First-principles data

formula & symmetry & case & theory & remark & electron effective mass m* [m0] & experiment \\
\hline
SrMg2N2 & P4mm & -0.5% uniaxial strain along [100] & DFT-PBEsol & - & 0.23 & - \\
rhombohedral Zn$_2$SnSiO$_6$ & R3 & (11$\bar{2}$0)-plane biaxial strain: +3% & DFT (LDA) & - & 0.24 & - \\
tetragonal CaPbHf$_2$O$_6$ & P4/mmm & - & DFT-r2SCAN & - & 0.70 & - \\
Pb3Nb2SnO9 & Cm & - & SCAN & - & 0.95 & - \\
rhombohedral KHgBr$_3$ & R3c & - & DFT-PBE & - & 0.36 & - \\
SiGe & P3m1 & +0.75% shear strain between [1-100] and [0001] & DFT-PBEsol & doubtful: the gap is so narrow that the bands may be inverted & 0.23 & - \\
trigonal MgGeO$_2$ & P3m1 & - & DFT-r2SCAN & - & 0.62 & - \\
tetragonal K$_3$Br$_2$I & I4/mmm & - & DFT-PBEsol & - & 0.36 & - \\
tetragonal HfTiSiGeO$_8$ & I$\bar{4}$m2 & - & DFT-PBE & doubtful & 3.00 & - \\
orthorhombic Sn$_2$ZrTiO$_6$ & Pmm2 & under uniaxial strain of +1.5% in the [010] direction & DFT-r2SCAN & doubtful & 1.48 & - \\
tetragonal YBiAl$_2$O$_6$ & I$\bar{4}$2m & - & rVV10+U & - & 0.31 & - \\
ScLuAl2S6 & P21/c & - & SCAN & - & 1.32 & - \\
cubic Na$_3$InF$_6$ (sodium hexafluoroindate) & Fm$\bar{3}$m & - & WC & - & 0.57 & - \\
39R-silicon carbide & - & under uniaxial strain of +1.5% in the [0001] direction & DFT-PBEsol & - & 0.49 & unstrained SiC (α, P63mc): electron mass 0.6 m_e (averaged effective mass) \\
orthorhombic magnesium germanium nitride & Pna2$_1$ & (001) in-plane biaxial strain of -2.25%, no out-of-plane cell relaxation & DFT-PBE & - & 0.26 & - \\
trigonal AuBiO$_2$ & P3m1 & - & DFT-PBEsol & doubtful & 0.64 & - \\
tetragonal Pb$_2$HfTiO$_6$ & P4mm & (100)-plane biaxial strain: -0.75% & DFT-PBE & doubtful & 0.61 & - \\
tetragonal NaBiTi$_2$O$_6$ (bismuth sodium titanate) & P4mm & - & DFT (LDA) & doubtful & 0.78 & - \\
orthorhombic CsAuSe & Cmcm & (001)-plane biaxial strain: +2.25% & DFT-PBE & - & 0.52 & - \\
trigonal YGaAl$_2$N$_4$ & P3m1 & - & DFT-r2SCAN & - & 0.25 & - \\
LaScAl2O6 & P-3m1 & - & DFT-PBEsol & - & 0.40 & - \\
orthorhombic In$_2$Al$_2$AsSb$_3$ & Pmm2 & (100)-plane biaxial strain: -1.6% & DFT-PBE & - & 0.06 & - \\
tetragonal Sc$_2$TaVO$_8$ & I$\bar{4}$ & (001)-plane biaxial strain: +1.5% & DFT-r2SCAN & doubtful & 3.58 & - \\
tetragonal ordered W$_{0.5}$Mo$_{0.5}$O$_3$ & P4/nmm & at p = 10 GPa & DFT-PBE & doubtful: the gap is so narrow that the bands may be inverted & 0.23 & - \\